First-principles data

Within HSEsol, Fe substituting for Nb (site 2 of 2) in NbIr in Pmma (1 in 12) (remark: doubtful) is found to have a total spin magnetic moment of the cell of 2.49 μ_B.
Within mBEEF, a Ni-on-Cu substitution (NiCu) in tetragonal BaCu2O2 in I4_1/amd, no. 141 (1 in every 12 substituted) is found to have a total spin magnetic moment of the cell of 1 μ_B and a largest on-site spin moment of 0.909 μ_B.
Ti substituting for Ta in LaLu2TaO7 in Cmcm (1 in 4) was studied in PBEsol (remark: doubtful), where its total spin magnetic moment of the cell equals 0.115 μ_B and its largest on-site spin moment equals 0.017 μ_B.
A neutral H monovacancy (VH) in trigonal CoC6N6H3 (hexacyanocobaltic acid) in P-31m, no. 162 (cell size N_atoms = 32) was studied in r²SCAN, where its total spin magnetic moment of the cell equals 1 μ_B and its largest on-site spin moment equals 0.240 μ_B.
Within r²SCAN, a Cu-on-Hf substitution (CuHf) in cotunnite hafnium oxide in Pnma, no. 62 (12.5% Cu doping) is found to have a total spin magnetic moment of the cell of 1 μ_B and a largest on-site spin moment of 0.393 μ_B.
Within PBEsol, a P-on-O substitution (PO) in monoclinic K2H2MnOF5 in P2_1/m, no. 11 (1 in every 4 substituted) (remark: not the ground state; doubtful: the moment doesn't fit the electron count, so bands are partly filled on this k-mesh) is found to have a total spin magnetic moment of the cell of 16.44 μ_B and a largest on-site spin moment of 3.324 μ_B.
Within PBEsol, a neutral Cu antisite on the Fe site (CuFe) in tetragonal Hf3Fe2Cu in P4/mmm, no. 123 (cell size N_atoms = 24) (remark: doubtful) is found to have a total spin magnetic moment of the cell of 0.394 μ_B.
Within PBEsol, Ca substituting for Sn in Cd2SnO4 in Pbam (1 in 4) is found to have a total spin magnetic moment of the cell of 2 μ_B and a largest on-site spin moment of 0.220 μ_B.
A neutral Se monovacancy (VSe) (site 1 of 2) in a sheet of HBiSe2O6 (cell size N_atoms = 30) was studied in MS1, where its total spin magnetic moment of the cell equals 2 μ_B and its largest on-site spin moment equals 0.823 μ_B.
A Ga-on-vanadium substitution (Ga_V) in rhombohedral Sr3V2O8 (strontium orthovanadate) in R-3m, no. 166 (1 in every 4 substituted) was studied in r²SCAN, where its total spin magnetic moment of the cell equals 2 μ_B and its largest on-site spin moment equals 0.498 μ_B.
A neutral N monovacancy (VN) (site 4 of 5) in monoclinic GaAl5N5P in Cm, no. 8 (cell size N_atoms = 36) was studied in SOGGA, where its total spin magnetic moment of the cell equals 0.971 μ_B and its largest on-site spin moment equals 0.048 μ_B.
Within SCAN+rVV10, a neutral Zr monovacancy (VZr) (site 2 of 2) in rhombohedral Zr2Ti2CrN5 in R3m, no. 160 (cell size N_atoms = 40) (remark: doubtful) is found to have a total spin magnetic moment of the cell of 10.26 μ_B.